Calculated properties

## eulytine (Bi₄Si₃O₁₂)
r²SCAN results
atomisation energy per atom: 5.19 eV atom⁻¹